Computed values

- wurtzite GaN in P63mc, Mg on Ga's site next to Sc on Ga's site, charge -1: r2SCAN (remark: such values missed their lab check, which had only other elements) initial-state Ga 2p binding-energy shift from the perfect crystal (one atom 2.8 Å from the defect's centre) -0.50 eV, initial-state Ga 2p binding-energy shift from the perfect crystal (one atom 4.0 Å from the defect's centre, the lower in value of 2 sorts there) -0.47 eV, initial-state Ga 2p binding-energy shift from the perfect crystal (one atom 4.0 Å from the defect's centre, the higher in value of 2 sorts there) -0.28 eV, initial-state Ga 2p binding-energy shift from the perfect crystal (mean over 2 atoms 4.2 Å from the defect's centre) -0.46 eV, initial-state Ga 2p binding-energy shift from the perfect crystal (mean over 2 atoms 4.6 Å from the defect's centre) -0.46 eV
- 1T-hafnium disulphide in P$\bar{3}$m1, substitutional Pb on the Hf site (PbHf): HSE06 (remark: a charge may not be stable) zero phonon line (hole capture at charge -2) 0.95 eV, relaxation energy (hole capture at charge -2) 0.41 eV, mean phonon energy (hole capture at charge -2) 31 meV, lower bound on the Huang Rhys factor (hole capture at charge -2) 13.3, classical barrier to nonradiative capture (hole capture at charge -2) 0.18 eV, emission peak if radiative (hole capture at charge -2) 0.54 eV